Calculated properties

polar orthorhombic HfO₂ [Pca2₁], Si_Hf–C_O, charge +1, at a 4-fold site of O, C1 symmetry, local vibrational mode: the 3rd highest of 4 / RPBE at r2SCAN's lattice (remark: its lab check passed, but had no case like this) / ν_harm 832 1/cm
HfZrO4 [Pc], Mg on Hf's site next to Si on Hf's site, polar orthorhombic phase, Hf and Zr in alternate (001) planes, charge -2, C1 symmetry, local vibrational mode: the 3rd highest of 3, mostly of atoms other than the defect's Si / DFT (r2SCAN) (remark: its lab check passed, but had no case like this) / ν_harm 846 1/cm / ω_harm (defect ²⁸Si → ³⁰Si) 845 1/cm / ω_harm (¹⁶O→¹⁸O, one O at 1.65 Å from defect Si) 823 1/cm
α-Al₂O₃(0001) (hydroxylated, bridging OH: 15.3 nm⁻²), band of the Al-O stretch of OH bonded to two Al and Hf (one mode per cell) at the reacting site before the step O-H* + O-Hf(OH)3* → (O)2Hf(OH)2* + H2O (earlier: HfCl4 binds at O-H and loses Cl as HCl, then H2O replaces the grafted group's Cl with OH, releasing HCl (three times)), cell covering 1.4 square nanometres / rev-vdW-DF2 (remark: such values missed their lab check in r2SCAN+rVV10; less sure, as it couples to atoms that were held) / ν̃_harm 643 1/cm
α-cristobalite SiO₂(101) surface with 4.9 single silanol groups per nm², band of the Si-O stretch of O bonded to Hf and Si (mixed with the Hf-O stretch of O bonded to Hf and Si; one mode per cell) at the reacting site after the step O-H* + Hf(MeCp)2Me(OMe) → O-Hf(MeCp)Me(OMe)* + MeCpH, cell covering 1.6 square nanometres / DFT (PBEsol) (remark: such values missed their lab check in r2SCAN+rVV10; the product may have lower forms) / ν̃_harm 1043 1/cm
clean Mo(110), band of the antisymmetric deformation of CH3 bonded to Mo and Si (mixed with the umbrella of CH3 bonded to Mo and Si; the lower in wavenumber of 2 such; one mode per cell) at the reacting site after the step SiHMe3 → SiMe3* + H*, cell covering 1.1 square nanometres / r2SCAN+rVV10 (remark: such values missed their lab check in r2SCAN+rVV10; the product may have lower forms) / ν̃_harm 1301 1/cm / ω_harm (D in place of H) 939 1/cm
Si-I, Crᵢ–B_Si, charge +1, Cs but nearly C3v symmetry, local vibrational mode: the 2nd highest of 2 / PBEsol at r2SCAN's lattice / ω_harm (64-site cell, 1 k-point) 538 1/cm
4H-SiC [P63mc], C on Si's site next to Ga on Si's site, 4H polytype, charge 0, Cs symmetry, local vibrational mode: the 3rd highest of 3, mostly of atoms other than the defect's C, in a phonon gap / DFT (r2SCAN) (remark: its lab check passed, but had no case like this) / ν_harm 662 1/cm / harmonic vibrational wavenumber after ¹²C → ¹³C isotopic substitution of the defect's C 661 1/cm / harmonic frequency with one ¹²C atom 1.69 Å from the defect's C replaced by ¹³C 651 1/cm
sphalerite-type CdTe, P_Te–Cl_Te, charge 0, Cs symmetry, local vibrational mode: the 3rd highest of 4, mainly a stretch of Cd-P / HSE06 at r2SCAN's lattice / ω_harm (64-site cell, 1 k-point) 286 1/cm
hexagonal GeO₂, Hᵢ–Hf_Ge, charge +1, C1 symmetry, local vibrational mode: the 3rd highest of 3, mostly of atoms other than the defect's H, in a phonon gap / PBEsol at r2SCAN's lattice (remark: its lab check passed, but had no case like this; may lie within the host's longitudinal optical band) / ν_harm 631 1/cm
monoclinic ZrO2 [P21/c], N on O's site next to Sr on Zr's site, charge -1, at a 3-fold site of O, C1 symmetry, local vibrational mode: the only one, mainly a stretch of O-N / HSE06 at r2SCAN's lattice (remark: its lab check passed, but had no case like this; may lie within the host's longitudinal optical band) / ν_harm 904 1/cm
clean Ru(0001), band of the Ru-O stretch of O bonded to Ru (one mode per cell) at the reacting site after the step RuO4 → RuO3* + O*, cell covering 1.0 square nanometres / rev-vdW-DF2 (remark: such values missed their lab check in r2SCAN+rVV10; the product may have lower forms) / ν̃_harm 926 1/cm
amorphous InGaZnO₄ surface with 6.9 OH groups per nm², band of the bend of OH bonded to Ga and In (mixed with the bend of OH bonded to two Zn; the 3rd highest in wavenumber of 3 such; 2 modes per cell) at the reacting site before the step O-H* + O-SiH2(NEt2)* → (O)2SiH2* + HNEt2 (earlier: SiH2(NEt2)2 binds at O-H and loses NEt2 as HNEt2), cell covering 1.2 square nanometres / DFT (PBEsol) (remark: such values missed their lab check in r2SCAN+rVV10; one small patch, and a learned potential made the glass) / intensity-weighted mean harmonic frequency 787 1/cm